Task: estimate the LDA result for Ca4SeSF4 (Cmmm) (remark: doubtful: it includes the strain energy of another functional's geometry).
Answer: Ca2SeF2–Ca2SF2 mixing energy (I4/mmm endmembers as reference) 3.343 meV per atom